DFT results

anatase TiO2 with 2 In for Ti and 1 O vacancy in 12 formula units (lowest arrangement found, stress-free, space group P1) was studied in DD-PBE0 on r²SCAN+rVV10 geometries (remark: not checked against measurements), where its calculated band gap equals 4.36 eV.
layered hexagonal GaN doped with 8.33 cat% Gd, held flat (clamped to the wurtzite phase's (0001) plane at +3% biaxial strain, one quasi-random Ga44Gd4N48 cell) was studied in HSE06 on r²SCAN+rVV10 geometries (remark: this method missed its lab check; 4f levels left out), where its calculated band gap (counting any defect levels) equals 2.60 eV.